Ru(0001), with a quarter layer of O in hcp hollows (2×2), O atom (bonded to 3 Ru of the surface; one of 2 alike) of reacted RuO4 (split into O2Ru (on Ru) and 2 × O (on Ru)), coverage 0.99 per nm²; r2SCAN+rVV10 (remark: other products may be lower); shortest O–Ru bond length to the surface 1.92 Å; longest O–Ru bond length to the surface 2.04 Å; vertical position with respect to the top non-H surface atom prior to adsorption 0.1 Å